aqueous reaction HOCl + H16OSi10 (SMILES O[Si]12[SiH2][SiH]3[SiH2][SiH]([SiH2][SiH]([SiH2]3)[SiH2]1)[SiH2]2) → HCl + H16O2Si10 (SMILES O[Si]12O[SiH2][SiH]3[SiH2][SiH]([SiH2][SiH]([SiH2]3)[SiH2]1)[SiH2]2), 1 M undissociated species in pure water, implicit solvent only; ωB97M-V/SMD//B3LYP-D4 (remark: checked against only a few measurements); Gibbs energy of reaction at 25 °C: -414.4 kJ/mol; electronic energy of reaction: -418.8 kJ/mol
aqueous HF + SiF3(OGa(OH)2(H2O)) reaction that gives SiF4 + Ga(OH)3(H2O), 1 M undissociated species in pure water, implicit solvent only; LC-ωPBE-D3(BJ)/SMD//B3LYP-D4 (remark: checked against only a few measurements; the continuum hydrates HF too weakly); Gibbs energy of reaction at 25 °C: 13.4 kJ/mol
the aqueous reaction NH2OH + [SiH2(OH)(BH3)]⁻ → SiH2(OH)(ONH2) + [BH4]⁻, undissociated molecules at 1 mol/L in pure water, no explicit solvent; ωB97M-V/SMD//B3LYP-D4 (remark: checked against only a few measurements; continuum solvation is poor at so high a charge); Gibbs energy of reaction at 25 °C: -90.3 kJ/mol; electronic energy of reaction: -90.7 kJ/mol
aqueous H2O2 + TiF3(OSi(OH)3) reaction that gives TiF3(OOH) + Si(OH)4, 1 M undissociated species in pure water, implicit solvent only; LC-ωPBE-D3(BJ)/SMD//B3LYP-D4 (remark: checked against only a few measurements); Gibbs energy of reaction at 25 °C: 5.4 kJ/mol